First-principles data

Calculations on hexagonal YZnGa (space group P6_3/mmc) with r²SCAN yield an Y 4d partial density of states at the Fermi level per eV per Y atom of 0.81, a Zn 3d partial density of states at the Fermi level per eV per Zn atom of 0.015, a Ga 4s partial density of states at the Fermi level per eV per Ga atom of 0.006 and a Ga 4p partial density of states at the Fermi level per eV per Ga atom of 0.23.
With r²SCAN, we obtain for orthorhombic Y5ZrIr6 (space group Cmmm) an Y 4d partial density of states at the Fermi level per eV per Y atom of 0.17, a Zr 4d partial density of states at the Fermi level per eV per Zr atom of 0.26 and an Ir 5d partial density of states at the Fermi level per eV per Ir atom of 0.41.
Calculations on tetragonal BaMg9Pt2 (space group I4_1/amd) with r²SCAN yield a Ba 5d partial density of states at the Fermi level per eV per Ba atom of 1.47 and a Pt 5d partial density of states at the Fermi level per eV per Pt atom of 0.22.
Calculations on orthorhombic Co2O3F (space group Cmcm) with r2SCAN+U yield a Co 3d partial density of states at the Fermi level per eV per Co atom of 0.020, an O 2p partial density of states at the Fermi level per eV per O atom of 0.025 and a F 2p partial density of states at the Fermi level per eV per F atom of 0.002.
Calculations on orthorhombic SrMn5P3 (space group Cmcm) with r²SCAN yield a Sr 4d partial density of states at the Fermi level per eV per Sr atom of 0.29, a Mn 3d partial density of states at the Fermi level per eV per Mn atom of 0.46 and a P 3p partial density of states at the Fermi level per eV per P atom of 0.056.
With r²SCAN, we obtain for FeIrPd (space group P4/nmm) a Fe 3d partial density of states at the Fermi level per eV per Fe atom of 0.64, an Ir 5d partial density of states at the Fermi level per eV per Ir atom of 0.84 and a Pd 4d partial density of states at the Fermi level per eV per Pd atom of 0.46.
Calculations on tetragonal LaZn2Al2 (space group I4/mmm) with r²SCAN yield a La 5d partial density of states at the Fermi level per eV per La atom of 0.67, a La 4f partial density of states at the Fermi level per eV per La atom of 0.062, a Zn 3d partial density of states at the Fermi level per eV per Zn atom of 0.011 and an Al 3p partial density of states at the Fermi level per eV per Al atom of 0.22.
Calculations on orthorhombic Rh2TaIn (space group Pmmm) with r²SCAN yield a Rh 4d partial density of states at the Fermi level per eV per Rh atom of 0.55, a Ta 5d partial density of states at the Fermi level per eV per Ta atom of 0.93, an In 5s partial density of states at the Fermi level per eV per In atom of 0.020 and an In 5p partial density of states at the Fermi level per eV per In atom of 0.26.
Calculations on orthorhombic Sc8CoAl2 (space group Immm) with r²SCAN yield a Sc 3d partial density of states at the Fermi level per eV per Sc atom of 0.86, a Co 3d partial density of states at the Fermi level per eV per Co atom of 0.30 and an Al 3p partial density of states at the Fermi level per eV per Al atom of 0.20.
With r²SCAN, we obtain for rhombohedral SrIrInGa (space group R3m) a Sr 4d partial density of states at the Fermi level per eV per Sr atom of 0.25, an Ir 5d partial density of states at the Fermi level per eV per Ir atom of 0.38, an In 5s partial density of states at the Fermi level per eV per In atom of 0.029, an In 5p partial density of states at the Fermi level per eV per In atom of 0.29, a Ga 4s partial density of states at the Fermi level per eV per Ga atom of 0.025 and a Ga 4p partial density of states at the Fermi level per eV per Ga atom of 0.31.
With r²SCAN, we obtain for tetragonal NbNi12Ge3 (space group P4/mmm) a Nb 4d partial density of states at the Fermi level per eV per Nb atom of 0.13, a Ni 3d partial density of states at the Fermi level per eV per Ni atom of 0.23, a Ge 4s partial density of states at the Fermi level per eV per Ge atom of 0.003 and a Ge 4p partial density of states at the Fermi level per eV per Ge atom of 0.18.
Calculations on Ca4Hg3Sb (space group I4/mmm) with r²SCAN yield a Ca 3d partial density of states at the Fermi level per eV per Ca atom of 0.32, a Hg 5d partial density of states at the Fermi level per eV per Hg atom of 0.009, a Sb 5s partial density of states at the Fermi level per eV per Sb atom of 0.051 and a Sb 5p partial density of states at the Fermi level per eV per Sb atom of 0.13.
Calculations on MnMo6Se8 Chevrel phase with r²SCAN yield a Mn 3d partial density of states at the Fermi level per eV per Mn atom of 0.091, a Mo 4d partial density of states at the Fermi level per eV per Mo atom of 0.60 and a Se 4p partial density of states at the Fermi level per eV per Se atom of 0.24.
Calculations on tetragonal ScTaRh2 (space group P4/mmm) with r²SCAN yield a Sc 3d partial density of states at the Fermi level per eV per Sc atom of 0.36, a Ta 5d partial density of states at the Fermi level per eV per Ta atom of 1.47 and a Rh 4d partial density of states at the Fermi level per eV per Rh atom of 0.51.
With r2SCAN+rVV10, we obtain for Ca2PdGa (space group R3m) a Ca 3d partial density of states at the Fermi level per eV per Ca atom of 0.44, a Pd 4d partial density of states at the Fermi level per eV per Pd atom of 0.23, a Ga 4s partial density of states at the Fermi level per eV per Ga atom of 0.055 and a Ga 4p partial density of states at the Fermi level per eV per Ga atom of 1.15.
With r²SCAN, we obtain for BaCaSi (space group P-62m) a Ba 5d partial density of states at the Fermi level per eV per Ba atom of 0.011, a Ca 3d partial density of states at the Fermi level per eV per Ca atom of 0.007 and a Si 3p partial density of states at the Fermi level per eV per Si atom of 0.020.
Calculations on Pd5AgAl6 (space group P2/m) with r²SCAN yield a Pd 4d partial density of states at the Fermi level per eV per Pd atom of 0.17, an Ag 4d partial density of states at the Fermi level per eV per Ag atom of 0.054 and an Al 3p partial density of states at the Fermi level per eV per Al atom of 0.28.
Calculations on orthorhombic La3Pd4Ga4 (space group Immm) with r²SCAN yield a La 5d partial density of states at the Fermi level per eV per La atom of 0.88, a La 4f partial density of states at the Fermi level per eV per La atom of 0.10, a Pd 4d partial density of states at the Fermi level per eV per Pd atom of 0.29, a Ga 4s partial density of states at the Fermi level per eV per Ga atom of 0.037 and a Ga 4p partial density of states at the Fermi level per eV per Ga atom of 0.69.
With r²SCAN, we obtain for hexagonal ZrIr6Si4 (space group P-6m2) a Zr 4d partial density of states at the Fermi level per eV per Zr atom of 0.56, an Ir 5d partial density of states at the Fermi level per eV per Ir atom of 0.60 and a Si 3p partial density of states at the Fermi level per eV per Si atom of 0.13.
Calculations on tetragonal LaRh2Ga2 (space group P4/nmm) with r²SCAN yield a La 5d partial density of states at the Fermi level per eV per La atom of 0.52, a La 4f partial density of states at the Fermi level per eV per La atom of 0.073, a Rh 4d partial density of states at the Fermi level per eV per Rh atom of 0.35, a Ga 4s partial density of states at the Fermi level per eV per Ga atom of 0.052 and a Ga 4p partial density of states at the Fermi level per eV per Ga atom of 0.37.
With r²SCAN, we obtain for tetragonal LaMgPt2Ga (space group I-4m2) a La 5d partial density of states at the Fermi level per eV per La atom of 0.76, a La 4f partial density of states at the Fermi level per eV per La atom of 0.11, a Pt 5d partial density of states at the Fermi level per eV per Pt atom of 0.22, a Ga 4s partial density of states at the Fermi level per eV per Ga atom of 0.095 and a Ga 4p partial density of states at the Fermi level per eV per Ga atom of 0.60.
With r2SCAN+rVV10, we obtain for monoclinic BaCeBeSe4 (space group P2_1/m) a Ba 5d partial density of states at the Fermi level per eV per Ba atom of 0.009, a Ce 5d partial density of states at the Fermi level per eV per Ce atom of 0.022, a Ce 4f partial density of states at the Fermi level per eV per Ce atom of 2.34 and a Se 4p partial density of states at the Fermi level per eV per Se atom of 0.074.
Calculations on orthorhombic CoRu3 (space group Pmmn) with r²SCAN yield a Co 3d partial density of states at the Fermi level per eV per Co atom of 0.87 and a Ru 4d partial density of states at the Fermi level per eV per Ru atom of 0.85.
Calculations on CoNiIr2 (space group I-4m2) with r²SCAN yield a Co 3d partial density of states at the Fermi level per eV per Co atom of 0.99, a Ni 3d partial density of states at the Fermi level per eV per Ni atom of 0.66 and an Ir 5d partial density of states at the Fermi level per eV per Ir atom of 0.56.
With r²SCAN, we obtain for La2Ni2Ge (space group C2/c) a La 5d partial density of states at the Fermi level per eV per La atom of 0.42, a La 4f partial density of states at the Fermi level per eV per La atom of 0.053, a Ni 3d partial density of states at the Fermi level per eV per Ni atom of 0.30, a Ge 4s partial density of states at the Fermi level per eV per Ge atom of 0.027 and a Ge 4p partial density of states at the Fermi level per eV per Ge atom of 0.22.
Calculations on monoclinic Cs3IBr (space group P2_1/m) with r2SCAN+rVV10 yield an I 5p partial density of states at the Fermi level per eV per I atom of 0.016 and a Br 4p partial density of states at the Fermi level per eV per Br atom of 0.016.
With r²SCAN, we obtain for trigonal Hf6C2N3 (space group P-31m) a Hf 5d partial density of states at the Fermi level per eV per Hf atom of 0.36, a C 2p partial density of states at the Fermi level per eV per C atom of 0.054 and a N 2p partial density of states at the Fermi level per eV per N atom of 0.084.
With r²SCAN, we obtain for orthorhombic TiMo3B4 (space group Amm2) a Ti 3d partial density of states at the Fermi level per eV per Ti atom of 0.63, a Mo 4d partial density of states at the Fermi level per eV per Mo atom of 0.83 and a B 2p partial density of states at the Fermi level per eV per B atom of 0.10.
With r²SCAN, we obtain for orthorhombic TaRuP (space group Pnma) a Ta 5d partial density of states at the Fermi level per eV per Ta atom of 0.29, a Ru 4d partial density of states at the Fermi level per eV per Ru atom of 0.23 and a P 3p partial density of states at the Fermi level per eV per P atom of 0.031.
With r²SCAN, we obtain for tetragonal ScMnPd6 (space group P4/mmm) a Sc 3d partial density of states at the Fermi level per eV per Sc atom of 0.56, a Mn 3d partial density of states at the Fermi level per eV per Mn atom of 0.28 and a Pd 4d partial density of states at the Fermi level per eV per Pd atom of 0.73.
Calculations on Fe4Ni15Sn (space group P4/mmm) with r²SCAN yield a Fe 3d partial density of states at the Fermi level per eV per Fe atom of 0.23, a Ni 3d partial density of states at the Fermi level per eV per Ni atom of 0.59, a Sn 5s partial density of states at the Fermi level per eV per Sn atom of 0.040 and a Sn 5p partial density of states at the Fermi level per eV per Sn atom of 0.19.
Calculations on Ca2CoGa4Ge2 (space group I4/mmm) with r²SCAN yield a Ca 3d partial density of states at the Fermi level per eV per Ca atom of 0.15, a Co 3d partial density of states at the Fermi level per eV per Co atom of 0.24, a Ga 4s partial density of states at the Fermi level per eV per Ga atom of 0.038, a Ga 4p partial density of states at the Fermi level per eV per Ga atom of 0.17, a Ge 4s partial density of states at the Fermi level per eV per Ge atom of 0.012 and a Ge 4p partial density of states at the Fermi level per eV per Ge atom of 0.27.